Calculated properties

| compound | space group | system | functional | result |
|---|---|---|---|---|
| VAu | P4/mmm, no. 123 | at the lattice parameters of VPt | r2SCAN+SOC | density of states within about 0.2 eV of the Fermi level 1.146 states/eV per atom; mean Fermi velocity 3.485 10⁵ m/s; Drude plasma energy (mean over directions) 5.739 eV; Drude plasma energy (in the basal plane) 6.030 eV; Drude plasma energy (along c) 5.108 eV; resistivity times mean free path, ρλ (mean over directions) 6.174 10⁻¹⁶ Ω m² |
| K2TiH6 | P-62m | - | MS2 | hole mass (harmonic mean over directions) 2.799 m_e |